Calculated properties

compound & symmetry & case & method & result \\
\hline
Sn₂AlFe₃ & P6/mmm & - & PBEsol+DMFT & largest lasting magnetic moment of any d shell in the paramagnetic regime 1.426 μB; highest instantaneous on-site magnetic moment of the d electrons 2.105 μB; quasiparticle mass renormalisation 3.643 \\
CoMnP & P4/nmm & - & PBEsol+DMFT & largest lasting magnetic moment of any d shell in the paramagnetic regime 2.389 μB; highest instantaneous on-site magnetic moment of the d electrons 2.865 μB \\
Co₇Al₂Ru₃ & P3m1 & - & PBEsol+DMFT & largest lasting magnetic moment of any d shell in the paramagnetic regime 0.819 μB; highest instantaneous on-site magnetic moment of the d electrons 1.638 μB; quasiparticle mass renormalisation 1.863 \\
CoPt₂W & Cmcm & - & PBEsol+DMFT & largest lasting magnetic moment of any d shell in the paramagnetic regime 0.410 μB; highest instantaneous on-site magnetic moment of the d electrons 1.503 μB; quasiparticle mass renormalisation 1.376 \\
CrLaO₃ & Imma & - & PBEsol+DMFT & largest lasting magnetic moment of any d shell in the paramagnetic regime 2.874 μB; highest instantaneous on-site magnetic moment of the d electrons 3.021 μB \\
CoCaSb₂ & P4/nmm & under an applied pressure of 6 GPa & PBEsol+DMFT & largest lasting magnetic moment of any d shell in the paramagnetic regime 0.372 μB; highest instantaneous on-site magnetic moment of the d electrons 1.385 μB; quasiparticle mass renormalisation 1.586 \\
Zr3TiO8 & P-43m & - & PBEsol+DMFT & largest lasting magnetic moment of any d shell in the paramagnetic regime 0.042 μB; highest instantaneous on-site magnetic moment of the d electrons 1.180 μB \\
L21 Co₂FeGe & - & biaxial ε_∥ = +2%, (001) plane & PBEsol+DMFT & largest lasting magnetic moment of any d shell in the paramagnetic regime 2.533 μB; highest instantaneous on-site magnetic moment of the d electrons 2.731 μB \\
Pd₃Pt₃Mn₂ & P1 & - & PBEsol+DMFT & largest lasting magnetic moment of any d shell in the paramagnetic regime 3.838 μB; highest instantaneous on-site magnetic moment of the d electrons 3.951 μB \\
NiWSe4 & P2/c & +0.75% uniaxial strain along [100] & PBEsol+DMFT & largest lasting magnetic moment of any d shell in the paramagnetic regime 0.195 μB; highest instantaneous on-site magnetic moment of the d electrons 1.085 μB; quasiparticle mass renormalisation 1.169 \\
NbC & P6̄m2 & - & PBEsol+DMFT & largest lasting magnetic moment of any d shell in the paramagnetic regime 0.124 μB; highest instantaneous on-site magnetic moment of the d electrons 1.660 μB; quasiparticle mass renormalisation 1.085 \\
Al₃Ga₂NiLu₃ & P6̄2m & - & PBEsol+DMFT & largest lasting magnetic moment of any d shell in the paramagnetic regime 0.026 μB; highest instantaneous on-site magnetic moment of the d electrons 1.005 μB; quasiparticle mass renormalisation 1.029 \\
PtCoMnMg & P4₂/mmc & - & PBEsol+DMFT & largest lasting magnetic moment of any d shell in the paramagnetic regime 3.566 μB; highest instantaneous on-site magnetic moment of the d electrons 3.715 μB \\
3R-Nb₂CS₂ & - & uniaxially strained by -0.8% along [112̄0] & PBEsol+DMFT & largest lasting magnetic moment of any d shell in the paramagnetic regime 0.026 μB; highest instantaneous on-site magnetic moment of the d electrons 1.660 μB; quasiparticle mass renormalisation 1.045 \\
ZrTiCo2 & Fm-3m & -1.6% biaxial strain in the (111) plane & PBEsol+DMFT & largest lasting magnetic moment of any d shell in the paramagnetic regime 0.499 μB; highest instantaneous on-site magnetic moment of the d electrons 1.621 μB; quasiparticle mass renormalisation 1.722 \\
Al₅Ni₃PtCo & I4/mmm & - & PBEsol+DMFT & largest lasting magnetic moment of any d shell in the paramagnetic regime 0.375 μB; highest instantaneous on-site magnetic moment of the d electrons 1.354 μB; quasiparticle mass renormalisation 1.335 \\
VMg₂O₃ & Immm & uniaxially strained by +2% along [010] & PBEsol+DMFT & largest lasting magnetic moment of any d shell in the paramagnetic regime 2.910 μB; highest instantaneous on-site magnetic moment of the d electrons 2.984 μB \\
AlRuCo₃Ti₃ & C222₁ & - & PBEsol+DMFT & largest lasting magnetic moment of any d shell in the paramagnetic regime 0.381 μB; highest instantaneous on-site magnetic moment of the d electrons 1.588 μB; quasiparticle mass renormalisation 1.514 \\
Sn₂Co & I4/mcm & biaxial ε_∥ = -0.8%, (100) plane & PBEsol+DMFT & largest lasting magnetic moment of any d shell in the paramagnetic regime 0.171 μB; highest instantaneous on-site magnetic moment of the d electrons 1.388 μB; quasiparticle mass renormalisation 1.346 \\
Ni₃Pt₄Pd & I4/mmm & - & PBEsol+DMFT & largest lasting magnetic moment of any d shell in the paramagnetic regime 0.396 μB; highest instantaneous on-site magnetic moment of the d electrons 1.072 μB; quasiparticle mass renormalisation 1.570 \\
Mg₃AuRh₄ & P4/mmm & - & PBEsol+DMFT & largest lasting magnetic moment of any d shell in the paramagnetic regime 0.153 μB; highest instantaneous on-site magnetic moment of the d electrons 1.079 μB; quasiparticle mass renormalisation 1.248 \\
MnPSiO & Pmc2₁ & - & PBEsol+DMFT & largest lasting magnetic moment of any d shell in the paramagnetic regime 3.698 μB; highest instantaneous on-site magnetic moment of the d electrons 3.788 μB \\
SnMn₂ & P6̄2m & - & PBEsol+DMFT & largest lasting magnetic moment of any d shell in the paramagnetic regime 3.246 μB; highest instantaneous on-site magnetic moment of the d electrons 3.452 μB \\
SnCr₂CdO₆ & R3 & - & PBEsol+DMFT & largest lasting magnetic moment of any d shell in the paramagnetic regime 2.924 μB; highest instantaneous on-site magnetic moment of the d electrons 3.058 μB \\